Q: What does HSE06 give for Rh3Ir in Pm-3m (uniaxial strain ∥ [001]: +1.5%)?
A: The computed band gap is 0.00 eV.

Task: estimate the PBEsol result for CaIn4Sb2 in C2/m.
Answer: density of states within about 0.4 eV of the Fermi level 0.476 states/eV per atom and highest zone-centre vibration of the computed cell 177.5 cm⁻¹

Task: estimate the r²SCAN result for Zn3Hg3Se2S4 in Cm.
Answer: volume 23.7 Å³ per atom

Task: estimate the r²SCAN result for BaCuSn in P-6m2.
Answer: resistivity times mean free path, ρλ (in the basal plane) 13.44 10⁻¹⁶ Ω m² and resistivity times mean free path, ρλ (along c) 86.62 10⁻¹⁶ Ω m²

Q: What does MGGAC give for Ba2SrMnReO8 in R3m?
A: The density of states within about 0.4 eV of the Fermi level is 0.331 states/eV per atom, the spin polarisation near the Fermi level is 99.98 % and the largest spin moment on one atom is 2.148 μB.

Task: estimate the r²SCAN result for cubic Laves phase TiCo2 (+3% biaxial strain in (110), no Poisson relaxation).
Answer: computed band gap 0.00 eV

Q: What does HSE06 give for Cs2TlCl5 in I4mm?
A: The computed band gap is 3.41 eV.

Task: estimate the HSE06 result for Na2TiTeO6 in R3.
Answer: computed smallest direct gap 4.585 eV

Task: estimate the rVV10 result for RhBr3 in C2/m.
Answer: volume 26.6 Å³ per atom

Q: What does PBEsol give for LuAl2N3 in Imm2?
A: The bulk modulus is 169 GPa.

Q: What does LDA give for TlGaTe2 in P3m1 (remark: doubtful: it includes the strain energy of another functional's geometry)?
A: The formation energy is -0.14 eV per atom.

Q: What does LDA give for Cu3AgGe2S4Te2 in P1 (remark: doubtful: it includes the strain energy of another functional's geometry)?
A: The energy of mixing from Ag2GeS2Te and Cu2GeS2Te in the Imm2 structure is 2.677 meV/atom.

Q: What does PBEsol give for Sn2Pt2S7Te in Cm (under +5.4% shear between [001] and [010]) (remark: without LO-TO splitting)?
A: The highest zone-center phonon frequency is 334 cm⁻¹.

Task: estimate the PBEsol result for ZrMoN2 in P312.
Answer: formation energy -1.07 eV per atom

Task: estimate the EAM (force field) result for ZrTiAg in I4mm (-2% uniaxial strain along [100]).
Answer: lowest optical phonon at the zone centre (negative if imaginary) 103.5 cm⁻¹

Q: What does r²SCAN+SOC give for CuPb2As3 in Cc?
A: The density of states within about 0.4 eV of the Fermi level is 0.208 states/eV per atom.

Task: estimate the r²SCAN+D3(BJ) result for WMo3Se8 in P-6m2 (uniaxial strain ∥ [11-20]: +0.75%) (remark: without LO-TO splitting).
Answer: highest zone-center phonon frequency 356 cm⁻¹

Task: estimate the MS-B86bl result for TiCu7 in Fm-3m (lattice fixed to that of TiIr7) (remark: doubtful).
Answer: net magnetic moment 0.20 μB per atom

Q: What does PET-OMAD-S (machine-learned potential) give for Zr2Si2SeS in P4mm?
A: The volume is 17.3 Å³ per atom.

Task: estimate the HSE06 result for Cs2SiCl5I in I4mm.
Answer: computed smallest direct gap 3.420 eV, hole mass (harmonic mean over directions) 1.256 m_e, shear modulus (Hill average) 4.82 GPa, Young's modulus (Hill average) 12.18 GPa, elastic constant C11 18.11 GPa and elastic constant C12 4.93 GPa

Q: What does AM05 give for Cs2SnCl3Br in I4mm?
A: The computed smallest direct gap is 1.516 eV.

Q: What does PBEsol give for Ta2MoVC4 in Pmm2?
A: The density of states within about 0.2 eV of the Fermi level is 0.773 states/eV per atom, the shear modulus (Hill average) is 157.0 GPa, the Young's modulus (Hill average) is 404.1 GPa, the Poisson's ratio (Hill average) is 0.287, the longitudinal speed of sound in a polycrystal is 6.908 km/s and the transverse speed of sound in a polycrystal is 3.773 km/s.

Q: What does r²SCAN give for MgSe in I-4m2?
A: The volume is 26.3 Å³ per atom.

Q: What does r²SCAN give for Hf2SbS in R3m (remark: doubtful)?
A: The resistivity at 300 K is 60.4 μΩ cm.